{"formula": "the reaction CH3CH2I* → CH3CHI* + H* on Mo(110) precovered with 10.7 F per nm²", "case": "1.12 nm² cell", "xc": "harmonic transition-state theory on RPBE//rev-vdW-DF2", "remark": "the layer has a lower arrangement that the search missed; the layer rearranges into a higher form than its reference, and a lower one may exist; any barrier to entering the layer is left out", "log10 γ (reaction probability per gas-phase collision with the surface, no blocking by the layer, 300 °C)": -17.4}
{"formula": "6-layer WSe2 in AbA BcB AbA CaC BcB CaC stacking", "case": "anion positions in capital letters, lowest atomic plane first", "xc": "LDA", "remark": "not checked against measurements; the LDA lacks long-range dispersion", "interlayer binding energy E_b per interface [meV/Å²]": 12.44}
{"formula": "MFM capacitor at 0 V (ferroelectric: Pca21 Hf0.5Zr0.5O2 (111), both electrodes: Pt (111))", "case": "6 cation planes thick, ordered alloy, fcc Pt strained to fit the film, abrupt single-domain model, polarization counted from cubic fluorite, with W in place of all the outermost cations and 1 O added for each outermost cation at its top interface, polarized away from the top interface", "xc": "RPBE on r²SCAN+rVV10 geometries", "remark": "the same calculation in HSE06 missed its lab check; an electrode reconstructed; sensitive to spin; the film became distorted at an interface", "electron barrier height for polarization directed away from the interface [eV]": 2.02, "electron Schottky barrier height with polarization pointing toward the interface [eV]": 2.13, "hole barrier Φ_h at the interface with negative bound polarization charge [eV]": 2.11, "hole injection barrier at the electrode to which the polarization points [eV]": 1.99}
{"formula": "diamond-cubic Ge", "case": "As at a substitutional site paired with S at a substitutional site, exp. lattice, q = +1, C3v", "xc": "PBEsol", "average distance between the defect S and its 3 neighbouring Ge atoms in a supercell of 64 lattice sites sampled at a single k-point [Å]": 2.391}
{"formula": "an extra Ni atom in phosphosilicate glass with one P to eight Si", "case": "charge -1, mean over cells' lowest sites", "xc": "r²SCAN", "remark": "this method missed its lab check; the glass is a bond-switching model", "minimum interatomic distance to Ni [Å]": 1.89}
{"formula": "solid Cr(C11H10)(CO)3 (C11H10 has SMILES C1=CC2CC1c1ccccc12)", "case": "molecular crystal (Pna21, 4 f.u. per primitive cell)", "xc": "rev-vdW-DF2", "⟨Cr–C⟩ [Å]": 2.096, "nearest O–H distance between neighboring molecules [Å]": 2.36, "nearest C–H distance between neighboring molecules [Å]": 2.73, "closest approach of hydrogen atoms in different molecules [Å]": 2.29}
{"formula": "third transition state in the aqueous cleavage of the Ge-O bond of Ge(OH)3-OSiH3 (a cluster model of SiGe's oxide) by water", "case": "4 further explicit waters, in pure water, associative path; at this point: H transfer", "xc": "ωB97M-V/SMD//B3LYP-D4", "Wiberg bond order between the central Ge and the leaving O": 0.40, "IAO net charge q(Ge) of the central atom [e]": 1.73, "net atomic charge of the leaving O from IAO population analysis [e]": -0.89}
{"formula": "Al2Pt", "sg": "Fm-3m, #225", "case": "boron trapped by the platinum vacancy, B coordinated by 8 Al", "xc": "RPBE on rescaled r²SCAN geometries", "remark": "not checked against measurements; the lowest interstitial has a host atom off its site, which may take a high barrier to reach; in the undisturbed crystal it would dissolve less, bind to vacancies much more strongly and perhaps move faster", "vacancy trapping energy of interstitial boron neglecting zero-point energy (positive when trapping is favorable) [eV]": 2.40, "vacancy trap binding energy for the boron interstitial (attraction positive, r2SCAN ZPVE included) [eV]": 2.40}
{"formula": "β-Ga2O3", "sg": "C2/m, #12", "case": "Be-for-Ga substitution paired with a vacancy on the O sublattice, charge -1, on the O site with 3 Ga at 1.84 to 1.94 Å and the Ga site with 6 O at 1.94 to 2.07 Å, atom: Ga with 3 O at 1.90 to 1.95 Å and 1 Ga at 2.43 Å, 1.6 Å from the defect", "xc": "PBEsol ΔSCF on r²SCAN geometries", "remark": "such values missed their lab check, which had only other elements", "Ga 2p binding energy shift with respect to the corresponding site in the pristine bulk [eV]": -0.73, "Ga 2p XPS chemical shift vs. the mean of all gallium sites in the defect-free crystal [eV]": -0.66}
{"formula": "wurtzite AlN(0001) film sandwiched between Ti-terminated TiN(111) electrodes under short-circuit conditions", "case": "8 cation planes thick, rock-salt TiN strained to fit the film, abrupt single-domain model, with 2/3 N added for each outermost cation at its top interface, polarized toward the top interface", "xc": "RPBE on r²SCAN+rVV10 geometries", "remark": "the same calculation in HSE06 missed its lab check", "electron barrier height for polarization directed away from the interface [eV]": 1.85, "electron Schottky barrier height with polarization pointing toward the interface [eV]": 2.63, "hole barrier Φ_h at the interface with negative bound polarization charge [eV]": 2.51, "hole injection barrier at the electrode to which the polarization points [eV]": 1.73}
{"formula": "oxidative attack of H2O2 on the Ga–P bond of the Ga(OH)2(H2O)–PH2 cluster model of GaP in water", "case": "with 1 more explicit water and 1 M etchant, oxidation over multiple steps", "xc": "DLPNO-CCSD(T)/CBS//B3LYP-D4 plus ωB97M-V/SMD solvation", "remark": "this method missed its lab check; B3LYP-D4 and ωB97M-V disagree, so the saddle may be misplaced; the metal has fewer neighbors than in many solids, so may react far more easily than its film; the metal may hold too few waters; ωB97M-V's barriers on metals are below measured ones", "maximum Gibbs energy rise from the reactants or any minimum to a later transition state at 25 °C [kJ/mol]": 85.3, "log10 of the reaction rate per bond in 1/s from the Eyring equation at 25 °C with 1 M etchant": -2.2}
{"formula": "Ir(CH2CHCH2)(CO)3(a) → Ir(CH2CHCH2)(CO)2(a) + CO(a) on the iridium (100) surface", "xc": "rev-vdW-DF2", "remark": "it probably has a faster way to split", "r(Ir···C) of the scissile bond in the transition structure [Å]": 2.50, "ν_imag of the transition state (magnitude, slab frozen) [cm-1]": 112, "total net Bader charge of the adsorbed species in the TS geometry [e]": -0.26, "zero-point energy correction to the forward activation energy [eV]": -0.03}
{"formula": "bare Si0.5Ge0.5(100), with buckled dimers (p(2×2))", "case": "N atom (bonded to 2 H and C, and to Si of the surface) of intact adsorbed aniline, coverage 0.82 per nm²", "xc": "HSE06 ΔSCF on r²SCAN+rVV10 geometries", "remark": "not checked against measurements; one random arrangement of the alloy", "N 1s core-level shift with respect to N bound to 2 H and C in gaseous aniline [eV]": 1.10}
{"formula": "individual Co adatom at the Os(0001) B-step with triangular microfacets", "xc": "r²SCAN+rVV10", "remark": "this method missed its lab check on barriers", "diffusion barrier for hops on the terrace above the step [eV]": 0.246, "hop barrier for an adatom attached at the step's foot, moving along the step [eV]": 0.549}
{"formula": "AlNi", "sg": "Pm-3m, #221", "case": "Y-for-Ni substitution", "xc": "r²SCAN", "remark": "not checked against measurements; may not be converged with the cell's size", "dissolution energy of Y with elemental bulk Y and Ni as reference states [eV]": 4.05}
{"formula": "otherwise clean InN(10-10)", "case": "reaction GaCl2* → GaCl* + Cl* (decomposition of an adsorbed fragment; the group's Cl moves to a surface In atom that is three or more bonds from its site, and its Ga atom bonds to a surface N atom that is two bonds from its site) at two bonded surface atoms (In-H and N-GaCl2), 1.61 nm² cell", "xc": "r²SCAN+rVV10", "remark": "not checked against measurements; the initial surface has a lower form; the surface rearranged as it relaxed", "net energy change on reaction, ΔE [eV]": -0.68}
{"formula": "amorphous SiOCN (hydrogen content 11 at.%, cell composition Si40O40N18C10H14)", "case": "reaction Si-N + CH3OH → Si-OCH3 + H-N of one molecule with one Si-N bond, at one 1.72 Å bond picked for a low transition state, with the attacked Si bonded to 1 O and 3 N, and the leaving N to 1 H and 2 Si at angles of 116° and 116° to the bond, with the molecule beside it, before it reacts", "xc": "r²SCAN+rVV10", "remark": "the glass is a bond-switching model", "Si–N distance (attacked atom to leaving atom) [Å]": 1.74, "distance from the molecule-derived O to the attacked Si site [Å]": 3.61, "O(molecule)–H(transferred) distance [Å]": 0.99, "distance between the leaving N and the transferred H [Å]": 1.79}
{"formula": "the aqueous cleavage of the Si-Si bond of SiHF-Si on an edge of a ten-atom cage cut from silicon and capped with H, as on a (100) face (a cluster model of silicon) by HF2⁻ with NH4⁺", "case": "3 further explicit waters, etchant at 1 mol/L, its parts already together, associative path", "xc": "ωB97M-V/SMD//B3LYP-D4", "remark": "this method missed its lab check", "maximum Gibbs energy rise from the reactants or any minimum to a later transition state at 25 °C [kJ/mol]": 59.2, "log10 of the per-bond transition state theory rate in s⁻¹ at 25 °C with 1 M preformed etchant complex": 2.4}
{"formula": "α-GaN", "case": "Si-for-Ga substitution paired with a Zn-for-Ga substitution, charge 0, C1 symmetry, local vibrational mode: the 7th highest of 8, in a phonon gap", "xc": "r²SCAN", "fraction of the mode's kinetic energy localized on the defect's Si atom": 0.43, "kinetic energy distribution (KED) fraction for the more strongly contributing of 2 N atoms located 1.79 Å from the defect Si": 0.12, "fraction of the mode's kinetic energy on one N atom 1.78 Å from the defect Si atom": 0.07, "kinetic energy distribution (KED) fraction for the more weakly contributing of 2 N atoms located 1.79 Å from the defect Si": 0.05, "fraction of the mode's kinetic energy on one N atom 1.74 Å from the defect Si atom": 0.04, "angle between the c axis and the displacement of the defect Si atom [deg]": 18}
{"formula": "a Si dangling bond (backed by two O and one Si) near the interface of SiO2 on Si(001) (model 2)", "case": "0.9 Å into the amorphous SiO2 from interface 1, total charge 0, reaction: Si-H + H2S → Si-SH + H2", "xc": "r²SCAN + transition-state theory with a kT/h prefactor", "remark": "one path at one site in one model; not checked against measurements", "log10 of the ZPE-corrected forward rate constant in s⁻¹ at 125 °C": -6.8, "log10 of the ZPE-corrected forward rate constant in s⁻¹ at 400 °C": 1.5, "log10 of the ZPE-corrected reverse rate constant in s⁻¹ at 125 °C": -2.6, "log10 of the ZPE-corrected reverse rate constant in s⁻¹ at 400 °C": 4.0}
{"formula": "rutile GeO2", "case": "Si-for-Ge substitution paired with an interstitial H atom, charge +1, Cs symmetry, local vibrational mode: the highest of 4, mainly a stretch of O-H", "xc": "PBEsol at r²SCAN's lattice", "remark": "rough, as the stretch pulls hard on its neighbours", "harmonic vibrational wavenumber [cm-1]": 3011}
{"formula": "orthorhombic Sb2S3", "case": "Ba-for-Sb substitution, Wyckoff position 4c, coordinated by 6 S at an average distance of 2.84 Å", "xc": "r²SCAN+rVV10", "closest barium–sulfur distance, charge state +1 [Å]": 3.00, "barium displacement from the lattice site in the +1 charge state [Å]": 0.75, "closest barium–sulfur distance, charge state -1 [Å]": 3.08, "barium displacement from the lattice site in the -1 charge state [Å]": 0.57}
{"formula": "layered hexagonal AlN (layers constrained to be planar) with 8.33% of the cations replaced by Y atoms that fill adjacent basal planes one after another", "case": "variable-cell relaxation to zero stress, Al44Y4N48 supercell", "xc": "HSE06 on r²SCAN+rVV10 geometries", "remark": "not checked against measurements", "valence band edge relative to the wurtzite VBM, with levels aligned at the anions [eV]": 0.78, "conduction-band offset relative to the wurtzite phase, aligned at the anions [eV]": 0.05}
{"formula": "acac adsorbed on Al-terminated Ni2Al3(10-11)", "case": "acac: acetylacetonate", "xc": "rev-vdW-DF2", "closest O(ads)–Al(surf) contact [Å]": 1.82, "closest C(ads)–Al(surf) contact [Å]": 2.08, "longest C-C bond length in the adsorbate [Å]": 1.52, "r_max(C–O), adsorbate-internal bonds [Å]": 1.48}
{"formula": "(0001)-oriented wurtzite ZnO between short-circuited (110)-oriented NiAl electrodes", "case": "t_FE = 8 cation layers, NiAl (CsCl type) strained to match the FE, single domain, abrupt metal/FE interfaces", "xc": "PBEsol on r²SCAN+rVV10 geometries", "remark": "the same calculation in r2SCAN+rVV10 missed its lab check; carriers spilled into the film in r2SCAN+rVV10, so barriers and fields reflect a pinned band edge, not the interface; includes any change in the interface's bonding", "switching-induced shift of the electron injection barrier (P away from minus toward the electrode) [eV]": -0.89}
{"formula": "a-InGaZnO (In:Ga:Zn = 1:1:4)", "case": "Ga atom (with a share of the trapped electrons; neighbours O at 1.89, 1.91 and 1.94 Å; nearest metal Zn at 2.56 Å; 1.51 Å from the defect) at an O vacancy with one H 2.1 Å away (charge -1; as H on metal; the missing O was bonded to 1 Ga and 2 Zn; the metals nearest to the vacant site are Ga at 1.5 Å, Zn at 1.6 Å, Zn at 1.9 Å, Ga at 3.3 Å and Zn at 3.4 Å)", "xc": "LAK on r²SCAN geometries", "remark": "such values missed their lab check; a learned potential made the glass; it may ionize in a larger cell; metals trap two of the electrons, and in HSE06 such forms are almost never as stable as charge +1", "C_Q(⁷¹Ga) [MHz]": -18.5, "quadrupolar asymmetry parameter η_Q": 0.47}
{"formula": "MgO", "sg": "Fm-3m", "case": "Li on Mg's site next to a vacancy of O, charge 0, spin 1/2, about C4v symmetry, nucleus: O with 6 Mg at 2.09 to 2.13 Å, 2.09 Å from the atom with the most spin, mean of 4 alike", "xc": "r²SCAN on HSE06 geometries", "eQV_zz/h at the ¹⁷O nucleus [MHz]": -0.55, "spin density integrated over the atom's Voronoi cell [electrons]": 0.023}
{"formula": "a-In-Ga-O (cation ratio In:Ga = 3:1)", "case": "O atom (bonded to 2 In and 1 Ga; 2.25 Å from the defect) at an O vacancy holding one H (charge -1; as H on metal; the missing O was bonded to 3 In and 1 Ga; nearest metals In at 1.9 Å, In at 2.0 Å, Ga at 2.1 Å, In at 2.7 Å and Ga at 3.7 Å)", "xc": "r²SCAN", "remark": "not checked against measurements; a learned potential made the glass; it may ionize in a larger cell; metals trap two of the electrons, and in HSE06 such forms are almost never as stable as charge +1; without the cell's charged background, about 0.2 eV higher per unit of positive charge; with the core hole its sign may differ", "initial-state ΔBE(O 1s) vs. the O mean in the defect-free film [eV]": 0.07, "initial-state O 1s core-level binding energy shift relative to the same atom in the defect-free structure [eV]": 0.13}
{"formula": "prereaction complex for gas-phase formation of AlH(OH)2 and CH4 from AlH(CH3)(OH) and H2O by protonolysis", "case": "singlet state", "xc": "PBE0-D3(BJ)//ωB97X-D3(BJ)", "remark": "not checked against measurements", "relative enthalpy ΔH at 298 K (isolated reactants taken as zero) [kJ/mol]": -74.3}
{"formula": "antipolar o-HfO2 (Pbca)", "case": "polar-phase (101) in-plane lattice, ε_∥ = +3%, this phase in its lowest-energy epitaxial orientation", "xc": "r²SCAN+rVV10", "crystal volume per cation-sublattice site [Å³]": 33.67, "σ_∥ (mean in-plane stress, tensile positive) [GPa]": 7.2}
{"formula": "Rh(cod)(Cp)* → Rh(cyclo-CH2CH2CHCHCH2CHCHCH)(Cp)* + H* step on Rh(100)", "case": "cod: 1,5-cyclooctadiene", "xc": "harmonic transition-state theory on optB88-vdW//rev-vdW-DF2", "remark": "the same calculation in rev-vdW-DF2 missed its lab check on barriers", "lg(k_fwd/s⁻¹) at 200 °C": 3.5, "lg(k_fwd/s⁻¹) at 300 °C": 5.1, "lg(k_fwd/s⁻¹) at 400 °C": 6.3, "reactive sticking coefficient at 300 °C (log10)": 0.0}
{"formula": "cleavage of the Si–Br bond in Si(SiH3)3–Br (a cluster model of halogen-etched silicon) by HF in aqueous solution", "case": "3 added explicit waters, c(etchant) = 1 mol/L, along the associative path", "xc": "LC-ωPBE-D3(BJ)/SMD//B3LYP-D4", "remark": "this method missed its lab check", "ΔG(separated reactants → TS1) for Si-F formation with 2 H transfers at 25 °C [kJ/mol]": 32.1}